formula	symmetry	system	theory	cell volume per atom [Å³/atom]
GaAlN2	R3m	(11-20)-plane biaxial strain: +2%	PBEsol	11.3
Ni3Au2Ag3Sn4	P2/m	-	SevenNet-0 (machine-learned potential)	18.0
PtBiTe	P213	-	SevenNet-0 (machine-learned potential)	25.7
Ga3AlO6	Cm	-	PET-OMAD-S (machine-learned potential)	10.2
In2AlGaN4	P3m1	ε_[11-20] = -1.6%, uniaxial	SevenNet-l3i5 (machine-learned potential)	13.5
Hf3TiN4	C2/m	+0.75% biaxial strain in the (010) plane	PET-OMat-S (machine-learned potential)	11.3
SrCuZnGe2	I-4m2	-	PBE	19.8
GaAlBN3	P3m1	at a pressure of 2.5 GPa	PET-MAD-S 1.6 (machine-learned potential)	9.1